Relaxed structures from a DFT study of Ge on Si's site next to interstitial K in SiO2 (P3221)

They can include metastable forms, forms that only their symmetry keeps from distorting, and reference structures, such as a clean host or a free molecule. Many lattices were held, and may come from another functional. Learned potentials proposed many of the starting structures, and made any amorphous part.

A supercell with the defect (1 Ge, 1 K, 96 O and 47 Si atoms, net moment 1 μB), relaxed in HSE06:
145
Lattice="-12.2981 4.2602 0 -2.4596 -12.7805 0 7.3788 4.2602 10.8321" pbc="T T T"
Si -6.014 -10.524 0.037
Ge -13.844 -6.592 0
Si -3.783 -6.228 0.043
Si -1.151 -2.009 0.037
Si -8.496 -6.4 0.111
O -2.225 -6.075 0.434
O -12.186 -6.017 0.517
O -7.049 2.578 0.648
O -4.591 -10.248 0.729
O -9.591 -1.767 0.733
O -4.662 -1.769 0.658
O -12.014 2.534 0.698
O -12.085 -2.68 0.845
O -7.128 -6.294 0.925
O -9.712 -6.792 1.066
O -7.112 -2.553 1.126
O -9.499 1.869 1.144
O -2.205 -2.448 1.177
O -4.612 1.768 1.152
O -4.592 -6.637 1.374
Si -1.194 -6.592 1.57
O -2.186 -10.889 1.723
Si -11.188 -6.512 1.668
Si -8.532 -2.297 1.837
Si -3.667 -2.266 1.824
Si -10.958 2.007 1.794
Si -6.06 2.03 1.797
Si -3.733 -10.676 2.038
Si -6.042 -6.575 2.066
O -1.787 -7.904 2.272
O -11.348 0.53 2.313
O -11.677 -7.888 2.364
O -6.594 0.651 2.437
O -9.062 -3.682 2.456
O -4.187 -3.653 2.463
O -1.963 0.757 2.578
O -0.995 -5.434 2.682
O -6.385 -7.964 2.801
O -11.008 -5.418 2.852
O -8.361 -1.2 3.005
O -3.64 -1.188 3.026
O 1.327 -1.202 3.017
O -5.956 3.134 2.964
O -6.051 -5.371 3.143
O -3.773 -9.509 3.164
Si -0.077 -4.328 3.402
Si -2.609 -8.453 3.545
Si -10.061 -4.331 3.547
Si -7.465 -0.011 3.622
Si -10.054 4.261 3.58
Si -5.06 -4.227 3.696
Si -2.748 -0.038 3.711
Si -7.506 -8.6 3.774
O -0.956 -3.096 3.952
O -3.388 -7.233 4.233
O -11.022 -3.191 4.155
O -8.461 -7.434 4.331
O -8.46 1.085 4.258
O 1.343 1.092 4.337
O -5.939 -3.068 4.385
O -3.728 0.939 4.531
O -1.535 -9.082 4.572
O -9.159 -4.951 4.732
O 0.717 -4.959 4.655
O -1.668 -0.672 4.725
O -9.039 3.634 4.669
O -4.08 -4.807 4.835
O -6.471 -0.558 4.783
O -4.315 3.455 5.013
Si -1.073 -2.085 5.198
Si 1.245 -6.331 5.309
Si 1.344 2.351 5.336
Si -8.563 -6.267 5.435
Si -3.577 -6.209 5.445
Si -8.571 2.264 5.35
Si -6.021 -1.927 5.515
Si -3.798 2.08 5.658
O -9.57 -1.86 5.893
O 0.311 -1.817 5.964
O -7.124 2.546 6.002
O 2.793 2.53 6.018
O -7.112 -5.952 6.064
O -2.17 -5.978 6.176
O -2.106 -2.771 6.216
O -4.596 -1.746 6.292
O -2.355 2.329 6.308
O -4.661 -6.822 6.471
O 0.291 -6.794 6.522
O 2.745 -2.465 6.54
O 0.277 2.07 6.495
O -7.12 -2.298 6.632
O -7.075 6.031 6.63
O -4.835 1.578 6.814
Si -3.362 -2.426 7.125
Si -6.076 -6.507 7.174
Si -8.64 -2.222 7.156
Si 1.286 -2.24 7.177
Si 3.749 2.03 7.218
Si -1.118 -6.534 7.253
Si -6.317 2.053 7.29
Si -1.104 2.076 7.279
O -3.81 -3.822 7.771
O -9.056 -3.628 7.824
O -4.194 4.923 7.832
O -1.631 -7.917 7.897
O 0.787 -3.607 7.859
O -1.21 0.614 7.944
O 3.221 0.654 7.871
O -7.053 0.805 8.005
O -2.888 -1.324 8.242
O -5.873 -5.404 8.322
O 3.455 -5.322 8.262
O 1.323 -1.08 8.3
O -0.967 -5.457 8.434
O -6.141 3.225 8.365
O -1.115 3.2 8.433
O 3.807 3.159 8.37
K -5.084 -0.449 8.801
Si -4.927 -4.222 8.885
Si 2.338 -8.522 9.005
Si -2.125 -0.115 9.02
Si 2.242 0.045 8.999
Si -5.065 4.241 8.998
Si -0.06 -4.286 9.05
Si 4.299 -4.243 9.102
Si -0.143 4.321 9.064
O -5.756 -2.891 9.155
O -3.187 0.972 9.621
O 1.327 1.223 9.607
O 1.453 -7.389 9.72
O -1.021 -3.201 9.739
O -1.044 5.514 9.655
O 3.359 -3.121 9.764
O -5.929 5.314 9.809
O -4.044 3.45 9.962
O 5.753 3.584 10.112
O 5.215 -4.955 10.209
O 0.9 -4.882 10.193
O -4.137 -4.777 10.188
O 3.084 -0.585 10.225
O -1.324 -0.684 10.273
O 0.738 3.686 10.258
Si -3.528 2.133 10.72
Si 1.266 2.276 10.829
Si -1.124 6.633 10.819
